compound; functional; result
Au/Ag(111) under +1% strain; our DFT code (PBE); "mean d-band energy -3.41 eV; minimum exchange energy with the second layer -0.02 eV; height of OH above the scaling line 0.12 eV; oxygen reduction reaction (ORR) overpotential 0.711 V"
Pd(111) at +2% strain, 180 °C; RPBE; "mean d-band energy -1.66 eV; minimum exchange energy with the second layer 0.00 eV"
Ir/Rh(111) at −1.5% strain; VASP (RPBE); "mean d-band energy -2.09 eV; minimum exchange energy with the second layer -0.01 eV; height of OH above the scaling line 0.10 eV; oxygen reduction reaction (ORR) overpotential 0.900 V; hydrogen overvoltage 0.18 V"
+0.3% strained Au/Ir/Pd(111); our DFT code (PBE); "mean d-band energy -3.77 eV; minimum exchange energy with the second layer 0.42 eV; oxygen reduction reaction (ORR) overpotential 0.673 V; electrochemical dissolution potential 1.60 V"
Pt3Ni/Re/Ru(0001) at −1.8% strain, 190 °C; RPBE; "mean d-band energy -2.95 eV; minimum exchange energy with the second layer -0.06 eV; energy change upon adsorption of CO -1.06 eV"
Rh/Ru(0001) at −1.5% strain; RPBE; "mean d-band energy -1.93 eV; minimum exchange energy with the second layer 0.38 eV; height of OH above the scaling line -0.04 eV"
ruthenium (0001) surface covered with iridium and topped with palladium; our DFT code (PBE); "mean d-band energy -2.20 eV; minimum exchange energy with the second layer 1.05 eV; height of OH above the scaling line 0.02 eV; oxygen reduction reaction (ORR) overpotential 0.794 V"
Pd/Ir(111) at −2% strain; VASP (RPBE); "mean d-band energy -2.10 eV; minimum exchange energy with the second layer 0.56 eV; height of OH above the scaling line 0.08 eV; oxygen reduction reaction (ORR) overpotential 0.626 V"
platinum (111); RPBE; "mean d-band energy -2.15 eV; minimum exchange energy with the second layer 0.00 eV"
Cu/Rh(111); our DFT code (PBE); "mean d-band energy -2.14 eV; minimum exchange energy with the second layer 0.37 eV; oxygen reduction reaction (ORR) overpotential 1.69 V; hydrogen overvoltage 0.13 V"
platinum (111) surface covered with iridium and topped with copper; VASP (RPBE); "mean d-band energy -2.08 eV; minimum exchange energy with the second layer -0.02 eV; height of OH above the scaling line -0.57 eV; oxygen reduction reaction (ORR) overpotential 1.89 V"
Pd3Zn/Ir(111) at +0.5% strain, 240 °C; RPBE; "mean d-band energy -2.25 eV; minimum exchange energy with the second layer 0.96 eV"
Rh₃Ru/Ru(0001) (ε = −1.2%); RPBE; "mean d-band energy -1.94 eV; minimum exchange energy with the second layer 0.43 eV"
Cu₃Au/Pt(111) surface; VASP (RPBE); "mean d-band energy -1.79 eV; minimum exchange energy with the second layer -0.51 eV; height of OH above the scaling line -0.49 eV; oxygen reduction reaction (ORR) overpotential 1.63 V"
Ir(111)-supported Pd₃Rh with an applied strain of +1.4% at 50 °C; VASP (RPBE); "mean d-band energy -2.01 eV; minimum exchange energy with the second layer 0.09 eV; energy change upon adsorption of CO -1.66 eV; ν(M–CO) of atop CO 479 cm-1; C–O stretching mode of atop-bound CO 2027 cm-1"
Ir(111)-supported Au₃Pd with an applied strain of +0.8% at 90 °C; our DFT code (PBE); "mean d-band energy -3.61 eV; minimum exchange energy with the second layer 0.83 eV; ν(M–CO) of atop CO 414 cm-1; θ(CO) 0.25 ML"
Ir₃Ag/Ru(0001) surface; our DFT code (PBE); "mean d-band energy -2.14 eV; minimum exchange energy with the second layer 0.19 eV; oxygen reduction reaction (ORR) overpotential 1.19 V; hydrogen overvoltage 0.33 V"
Ag₃Pd/Ag(111) at 150 °C; our DFT code (PBE); "mean d-band energy -3.85 eV; minimum exchange energy with the second layer -0.27 eV; energy change upon adsorption of CO -1.20 eV; ν(M–CO) of atop CO 430 cm-1; θ(CO) 0.25 ML"
Ir(111)-supported Rh₃Cu with an applied strain of +1.5% at 180 °C; RPBE; "mean d-band energy -1.62 eV; minimum exchange energy with the second layer 0.27 eV"
Rh(111)-supported Rh₃Ag with an applied strain of +2% at 200 °C; our DFT code (PBE); "mean d-band energy -1.74 eV; minimum exchange energy with the second layer 0.76 eV; C–O stretching mode of atop-bound CO 2013 cm-1; temperature for thermal desorption 593 K; θ(CO) 0.50 ML"
Pt/Pd(111) under +1% strain; VASP (RPBE); "mean d-band energy -1.83 eV; minimum exchange energy with the second layer -0.03 eV; oxygen reduction reaction (ORR) overpotential 0.635 V"
Ir₃Ag/Ir(111) surface; RPBE; "mean d-band energy -1.97 eV; minimum exchange energy with the second layer 1.35 eV"
Pt₃Pd/Rh/Pd(111) under −2% strain; VASP (RPBE); "mean d-band energy -2.24 eV; minimum exchange energy with the second layer 0.17 eV; height of OH above the scaling line 0.13 eV; oxygen reduction reaction (ORR) overpotential 0.662 V; hydrogen overvoltage 0.14 V"
+1.5% strained Ir(111) at 250 °C; our DFT code (PBE); "mean d-band energy -2.33 eV; minimum exchange energy with the second layer 0.00 eV; C–O stretching mode of atop-bound CO 2045 cm-1; θ(CO) 0.50 ML"
Rh₃Ni/Rh(111) (ε = +1%); RPBE; "mean d-band energy -1.66 eV; minimum exchange energy with the second layer 0.05 eV; height of OH above the scaling line 0.00 eV"
Ir(111)-supported Rh₃Au with an applied strain of +1.5% at 110 °C; RPBE; "mean d-band energy -1.67 eV; minimum exchange energy with the second layer 0.29 eV"
Rh3Pd/Ru(0001) at −0.8% strain; VASP (RPBE); "mean d-band energy -1.83 eV; minimum exchange energy with the second layer 0.40 eV; height of OH above the scaling line 0.02 eV; oxygen reduction reaction (ORR) overpotential 1.20 V"
Ru(0001)-supported Ru₃Sn with an applied strain of −2% at 200 °C; our DFT code (PBE); "mean d-band energy -1.65 eV; minimum exchange energy with the second layer 2.66 eV; energy change upon adsorption of CO -1.57 eV; θ(CO) 0.48 ML"
Rh3Ag/Ru(0001) at −1% strain; VASP (RPBE); "mean d-band energy -1.71 eV; minimum exchange energy with the second layer 0.55 eV; height of OH above the scaling line 0.03 eV; oxygen reduction reaction (ORR) overpotential 1.20 V"
Ir(111)-supported Pt₃Pd with an applied strain of +0.8% at 90 °C; VASP (RPBE); "mean d-band energy -2.31 eV; minimum exchange energy with the second layer 0.46 eV; ν(M–CO) of atop CO 481 cm-1; temperature for thermal desorption 338 K; θ(CO) 0.26 ML"
Pt-covered Ru(0001); RPBE; "mean d-band energy -2.57 eV; minimum exchange energy with the second layer 0.93 eV; height of OH above the scaling line 0.05 eV"